{"compound": "Ti6TaNbSi8", "space_group": "Cmmm, orthorhombic", "method": "DFT (PBEsol)", "average nearest-neighbor distance around Nb (CN = 12) [Å]": 2.765}
{"compound": "TiNb2Al9", "space_group": "C2/m, monoclinic", "method": "DFT (PBEsol)", "average nearest-neighbor distance around Nb (CN = 12) [Å]": 2.818}